{"formula": "In5P4As", "sg": "R3m", "case": "+3% biaxial strain in the (0001) plane, other dimensions held", "xc": "PBE", "average nearest-neighbour interatomic distance [Å]": 2.622, "d_min(In–first shell) [Å]": 2.608, "longest In bond length in the first coordination shell [Å]": 2.702}
{"formula": "Mn5Co3N2", "sg": "Pmm2", "xc": "PET-OMat-S (machine-learned potential)", "lowest optical-branch frequency at the BZ center (negative for an imaginary mode) [cm^-1]": 103.5}
{"formula": "Cd2Ga2O5", "sg": "P-3m1", "case": "pressurized to 6 GPa", "xc": "GW (G₀W₀@PBE)", "theoretical energy gap [eV]": 1.56}
{"formula": "ReSSe", "sg": "R3m", "xc": "LDA", "elastic modulus C13 [GPa]": 40.69, "elastic modulus C33 [GPa]": 61.15, "elastic modulus C44 [GPa]": 19.42, "ν (Hill average)": 0.258}
{"formula": "Ba2Ni2Al", "sg": "Fdd2", "xc": "PBE", "largest on-site spin moment [μ_B]": 0.000}
{"formula": "TiTa2NbO8", "sg": "Imm2", "xc": "PET-OMat-S (machine-learned potential)", "lowest optical-branch frequency at the BZ center (negative for an imaginary mode) [cm^-1]": 48.97}
{"formula": "Bi4CrCo3O12", "sg": "R3", "xc": "PBE+U", "heat of formation [eV atom⁻¹]": -1.54}
{"formula": "ordered HgS0.25Te0.75", "sg": "Pmm2", "xc": "PBEsol", "lowest optical-branch frequency at the BZ center (negative for an imaginary mode) [cm^-1]": 16.72}